Calculated properties

- InAl4BAs6 [P3m1], S substituting for As (site 4 of 6), 1 in 24: LDA (remark: doubtful: it includes the strain energy of another functional's geometry) energy of substitution -0.1 eV
- LiGeBiTe₃ [P3m1], Pb substitutional on Bi, on 1 of 4 sublattice sites: r²SCAN energy of substitution 0.0 eV